CrFeCo4Al2 (space group R-3m); GGA-PBEsol; cell volume per atom: 11 Å³/atom